Computed values

- Zn5Sc2Lu4Si (Cm): MACE-MPA-0 (machine-learned potential) atomic volume 20.1 Å3/atom